Simulation summary

formula & system & theory & remark & result \\
\hline
4H-carborundum & substitutional Ge impurity at the Si site adjacent to a substitutional vanadium impurity at the Si site, 4H polytype, charge +1, on the Si site with 4 C at 1.89 to 1.90 Å and the Si site with 4 C at 1.88 to 1.89 Å, atom: Ge with 4 C at 1.95 to 1.99 Å, part of the defect & PBEsol ΔSCF on r2SCAN geometries & such values missed their lab check & core-level Ge 2p binding-energy shift (relative to Ge on Si's site at charge 0) 0.45 eV \\
diffusion of the pair of substitutional Ti and a vacancy on Ni sites along the Σ7 (321)[-111] symmetric tilt grain boundary in CsCl-type NiAl & - & RPBE & not checked against measurements & migration barrier (along [-111]) 2.30 eV; migration barrier (along [1-45]) 2.59 eV; migration barrier in the easiest direction minus the bulk's -0.17 eV; migration barrier in the easiest direction minus the bulk's, plus the segregation energy -1.17 eV \\